DFT results

Calculations on a carbon atom occupying a sulfur lattice site in 2H-MoS₂ (2H polytype, at the measured lattice, charge -2, atom: Mo with 1 C at 2.02 Å and 5 S at 2.42 Å, 2.0 Å from the defect) with r²SCAN yield a Mo Bader charge q (ground state) of 1.31 e and a Δq_Bader(Mo) relative to the pristine bulk of 0.05 e.

Calculations on a C atom (in C5CrO5; bonded to O and Cr, and to Cu of the surface; one of 4 alike) of reacted Cr(CO)6 (split into C5CrO5 (on Cu) and CO (on Cu)) on bare Cu(111) slab (coverage = 1.14/nm2) with RPBE ΔSCF on r²SCAN+rVV10 geometries (remark: its lab check passed, but had no case like this; other products may be lower) yield a C 1s core-level binding energy (CLBE, Fermi-level reference, aligned to one measured peak) of 285.86 eV.